[DFT-r2SCAN] MnFeIr4Ga2 (P4/mmm): μ_Mn = 3.81 μ_B, μ_Fe = 3.42 μ_B, μ_Ir = 0.46 μ_B
[DFT-r2SCAN] Ti3Fe8Ga (R3m): μ_Ga = -0.09 μ_B
[DFT-r2SCAN] AcInIO6 (P312): μ_I = 0.11 μ_B, μ_O = 0.12 μ_B
[DFT-r2SCAN] Mn3FePd12 (P4/mmm): μ_Fe = 3.54 μ_B
[DFT-r2SCAN] Eu3CrO6 (Cmc21): μ_Cr = 1.50 μ_B
[DFT-r2SCAN] Eu3ReO6(BO3) (P63): μ_Eu = 6.19 μ_B, μ_Re = 0.04 μ_B
[r2SCAN+rVV10] Cs2EuCl5 (Pnma): μ_Eu = 6.12 μ_B
[DFT-r2SCAN] LiTlNbF6 (P-31c): μ_Nb = 0.49 μ_B
[DFT-r2SCAN] Co4NiPt5 (P4/mmm): μ_Ni = 0.94 μ_B
[DFT-r2SCAN] Cs2RhF6 (I4/mmm): μ_Rh = 0.58 μ_B
[r2SCAN+U] K3NpTi2O8 (P-3m1): μ_Np = 1.82 μ_B
[DFT-r2SCAN] YNb2Pd9 (P4/mmm): μ_Nb = 0.42 μ_B
[DFT-r2SCAN] Ca3PaN4 (P2/c): μ_Pa = 0.10 μ_B
[r2SCAN+U] Cr2VO6 (Pbcn): μ_Cr = 2.08 μ_B, μ_V = 0.16 μ_B
[DFT-r2SCAN] CrMnRhGe (F-43m): μ_Cr = -2.72 μ_B, μ_Mn = 3.80 μ_B, μ_Rh = 0.40 μ_B, μ_Ge = 0.11 μ_B
[DFT-r2SCAN] Ni3Cu (R-3m): μ_Ni = 0.58 μ_B
[r2SCAN+U] Ba2CaBi2CuF14 (C2/c): μ_Cu = 0.80 μ_B
[DFT-r2SCAN] SrEu(CN2)I2 (Cm): μ_Eu = 6.79 μ_B
[DFT-r2SCAN] PaMo2O8 (Cm): μ_Pa = 0.11 μ_B
[DFT-r2SCAN] BaCoZn2Ge (P4/mmm): μ_Ba = 0.07 μ_B, μ_Co = 0.78 μ_B
[DFT-r2SCAN] Mn2Fe4Ga2C (P4/mmm): μ_Mn = 2.96 μ_B, μ_Ga = -0.14 μ_B, μ_C = -0.22 μ_B
[DFT-r2SCAN] ScMn3Ni8 (P3m1): μ_Sc = -0.18 μ_B
[r2SCAN+rVV10] K2AmCl6 (P21/c): μ_Am = 5.08 μ_B
[DFT-r2SCAN] FeIrPt2 (Cmmm): μ_Fe = 3.41 μ_B, μ_Ir = 0.40 μ_B, μ_Pt = 0.32 μ_B
[DFT-r2SCAN] Fe3Al (P4/mmm): μ_Al = -0.13 μ_B
[DFT-r2SCAN] Hf2NbCo (P4/mmm): μ_Hf = -0.07 μ_B, μ_Nb = -0.09 μ_B, μ_Co = 1.37 μ_B
[r2SCAN+rVV10] C12H10CuN4O4 (P21/c): μ_Cu = 0.65 μ_B
[DFT-r2SCAN] CuPtSbO6 (P-31c): μ_Cu = 0.87 μ_B, μ_Pt = 0.18 μ_B, μ_O = 0.15 μ_B
[DFT-r2SCAN] Ta2MoMn (Fm-3m): μ_Ta = -0.22 μ_B, μ_Mo = 0.17 μ_B, μ_Mn = 1.15 μ_B
[DFT-r2SCAN] Sc6PtAs2 (P-62m): μ_Pt = 0.11 μ_B, μ_As = -0.04 μ_B
[r2SCAN+U] CsKPuF6 (P-31c): μ_Pu = 3.51 μ_B
[r2SCAN+rVV10] C28H40Cl4N2Nb (P1): μ_Nb = 0.27 μ_B